Computed values

Formula  Symmetry  Functional  Remark  Energy relative to the WC-type phase [meV per atom]
titanium mononitride  F-43m, No. 216  WC  doubtful: it includes the strain energy of another functional's geometry  13.92